Simulation summary

Calculations on a surface O atom (bonded to 3 Hf, and to Hf of the adsorbate; 1.2 Å below the adsorbate-free surface's top heavy atom) beside intact adsorbed HfCl4 on hydroxylated m-HfO2(-111) with 2.3 terminal OH, 2.3 bridging OH and 2.3 H2O per nm² (surface concentration Γ = 0.76 nm⁻²) with r²SCAN+rVV10 (remark: a bond of the surface opens) yield a shortest bond length O-Hf of 2.16 Å, a longest bond length O-Hf of 2.46 Å and a bond length O-Hf (to the adsorbate) of 2.11 Å.